* Na2SVO4F3 [P-1], neutral O vacancy (site 4 of 4), 44-atom cell: r2SCAN net spin moment of the cell 8 μB, largest spin moment on one atom 1.633 μB
* CuWO4 [P21/c, no. 14], Nb_W, 1-in-4 replacement: r2SCAN (remark: not the ground state) net spin moment of the cell 4.986 μB, largest spin moment on one atom 0.926 μB
* fergusonite LaNbO4, vanadium substitutional on lanthanum, 1-in-4 replacement: MVS net spin moment of the cell 2.001 μB, largest spin moment on one atom 1.810 μB
* Rb4K2Fe2O5 [Cm, no. 8], Ni_Fe (site 1 of 2), 1-in-4 replacement: PBEsol net spin moment of the cell 2 μB, largest spin moment on one atom 2.970 μB
* cubic Rb2TiF6, Ti_i^0, 36 atoms/cell: TASK net spin moment of the cell 4 μB, largest spin moment on one atom 1.664 μB
* C40 CrSi2, Cd_Si, 16.7% Cd-doped: v2-sregTM net spin moment of the cell 1.994 μB, largest spin moment on one atom 1.190 μB
* In7PAs4Sb2 [R3m, no. 160], Va_In^0 (site 7 of 7), 42 atoms/cell: r2SCAN+D3(BJ) (remark: doubtful: the moment doesn't fit the electron count, so bands are partly filled on this k-mesh) net spin moment of the cell 1.889 μB, largest spin moment on one atom 0.521 μB
* chalcopyrite ZnSnP2, Hf_Zn, 1-in-8 replacement: PBEsol (remark: doubtful: the moment doesn't fit the electron count, so bands are partly filled on this k-mesh) net spin moment of the cell 0.593 μB, largest spin moment on one atom 0.127 μB
* Ca2GeS4 [P21, no. 4], N_S (site 3 of 4), 1-in-16 replacement: BEEF-vdW net spin moment of the cell 1 μB, largest spin moment on one atom 0.518 μB
* CuRhF6 [P-31c, no. 163], O_F, 8.33% O-doped: SCAN0 (remark: doubtful: the cells may be in different spin or electronic states, so their differences needn't come from the stated change) net spin moment of the cell 3 μB, largest spin moment on one atom 0.890 μB
* KAgF4 [I4/mcm], Cd substituting for Ag, 1 in 4: r2SCAN+D4 net spin moment of the cell 1 μB, largest spin moment on one atom 0.234 μB
* SrTa4O11 [P6322], Zr substituting for Ta (site 2 of 2), 1 in 8: mBEEF net spin moment of the cell 1.001 μB, largest spin moment on one atom 0.407 μB
* Cd3Zn4Se7 [R3, no. 146], Cu_Cd, 1-in-6 replacement: r2SCAN (remark: doubtful: the moment doesn't fit the electron count, so bands are partly filled on this k-mesh) net spin moment of the cell 0.811 μB, largest spin moment on one atom 0.285 μB
* V2Te3 [R-3c, no. 167], Te_V^0, 30 atoms/cell: HSE06 net spin moment of the cell 1.974 μB, largest spin moment on one atom 2.370 μB
* Zn2PN3 [Cmc21, no. 36], Ge_P, 1-in-6 replacement: GAM (remark: doubtful: the moment doesn't fit the electron count, so bands are partly filled on this k-mesh) net spin moment of the cell 0.532 μB, largest spin moment on one atom 0.059 μB
* ZnAl2GeN4 [I-42m], Bi substituting for Ge, 1 in 5: PBEsol net spin moment of the cell 0.926 μB, largest spin moment on one atom 0.154 μB
* CsRbCdHgSb2 [P3m1, no. 156], Va_Rb^0, 24 atoms/cell: r2SCAN (remark: doubtful) net spin moment of the cell 0.333 μB, largest spin moment on one atom 0.037 μB
* CaHOAt [C2/m], Se substituting for At, 1 in 8: HSE06 (remark: doubtful) net spin moment of the cell 0.000 μB, largest spin moment on one atom 0.230 μB
* alpha-GeSe [Pnma, no. 62], Nb_Ge, 6.25% Nb-doped: PBEsol net spin moment of the cell 2.984 μB, largest spin moment on one atom 1.823 μB
* ScO2 [C2/m, no. 12], Zr_Sc, 1-in-8 replacement: WC net spin moment of the cell 1 μB, largest spin moment on one atom 0.221 μB
* SrCaNI [P63mc, no. 186], Te_I, 1-in-8 replacement: PBEsol (remark: doubtful: the moment doesn't fit the electron count, so bands are partly filled on this k-mesh) net spin moment of the cell 0.556 μB, largest spin moment on one atom 0.204 μB
* Gd2Sn2O7 [Fd-3m, no. 227], Zr_Gd, 1-in-8 replacement: r2SCAN (remark: doubtful) net spin moment of the cell 48.11 μB, largest spin moment on one atom 6.917 μB
* Ba4TiRu3O12 [R-3m, no. 166], La_Ba (site 2 of 2), 1-in-8 replacement: HSE06 net spin moment of the cell 7 μB, largest spin moment on one atom 1.255 μB
* sulphotsumoite (Bi3Te2S), Cl_Te (6-fold site), 1-in-12 replacement: r2SCAN+D3(BJ)-ATM (remark: doubtful) net spin moment of the cell 0.333 μB, largest spin moment on one atom 0.033 μB
* sodalite-type Ca4Al6O13, Ti_Ca, 1-in-8 replacement: r2SCAN net spin moment of the cell 2 μB, largest spin moment on one atom 1.468 μB
* Mg2PN3 [Cmc21, no. 36], Se_P, 1-in-6 replacement: rev-vdW-DF2+U net spin moment of the cell 0.999 μB, largest spin moment on one atom 0.306 μB
* In2Ga5AlP8 [P3m1, no. 156], Va_P^0 (site 3 of 8), 48 atoms/cell: HSE06 net spin moment of the cell 1 μB, largest spin moment on one atom 0.168 μB
* MgV4O10 [P-1], Mo substituting for V (4-fold site), 1 in 8: HSE06 net spin moment of the cell 5 μB, largest spin moment on one atom 1.733 μB
* Ca2ScMoO6 [C2/m, no. 12], N_O (4-fold site), 16.7% N-doped: HSE06 net spin moment of the cell 0.000 μB, largest spin moment on one atom 0.000 μB
* Cs2MgI4 [I4/mmm, no. 139], Va_Mg^0, 35 atoms/cell: r2SCAN (remark: doubtful: the moment doesn't fit the electron count, so bands are partly filled on this k-mesh) net spin moment of the cell 1.5 μB, largest spin moment on one atom 0.284 μB
* CaV2O5 [P21/m, no. 11], Na_Ca, 1-in-4 replacement: r2SCAN (remark: doubtful) net spin moment of the cell 0.027 μB, largest spin moment on one atom 0.763 μB
* In3Ga4P4As3 [R3m, no. 160], Sn_P (next to 4 In), 1-in-12 replacement: r2SCAN+rVV10 (remark: doubtful: the moment doesn't fit the electron count, so bands are partly filled on this k-mesh) net spin moment of the cell 0.547 μB, largest spin moment on one atom 0.088 μB